Calculated properties

At the DD-PBE0 on HSE06 geometries level, a substitutional S dopant complexed with O in an interstitial position in diamond cubic Si (Fd-3m) (charge +1, spin 1/2, about C1 symmetry, nucleus: Si with 4 Si at 2.35 to 2.36 Å, 3.65 Å from the atom with the most spin) (remark: the isotropic part lacks core polarization) shows a ²⁹Si isotropic hf coupling (Axx + Ayy + Azz)/3 of -29.6 MHz and a silicon-29 dipolar hyperfine coupling constant (A∥ − A_iso)/2 of -2.16 MHz.
At the DD-PBE0 on HSE06 geometries level, a C-on-Si antisite complexed with a Si vacancy in 4H-SiC (4H polytype, charge -3, spin 1/2, on the hexagonal site of Si and the quasi-cubic site of Si, about Cs symmetry, nucleus: Si with 4 C at 1.87 to 1.89 Å, 4.64 Å from the atom with the most spin, mean of 2 alike) (remark: the isotropic part lacks core polarization) shows a ²⁹Si isotropic hf coupling (Axx + Ayy + Azz)/3 of -8.72 MHz and a silicon-29 dipolar hyperfine coupling constant (A∥ − A_iso)/2 of -1.50 MHz.
According to PBEsol on HSE06 geometries, Si-site P complexed with an O vacancy in α-quartz SiO2 (P3221) (charge 0, spin 1/2, about C1 symmetry, nucleus: Si with 3 O at 1.64 Å, with the most spin) (remark: the isotropic part lacks core polarization) has a ²⁹Si isotropic hf coupling (Axx + Ayy + Azz)/3 of -922 MHz and a silicon-29 dipolar hyperfine coupling constant (A∥ − A_iso)/2 of -36.0 MHz.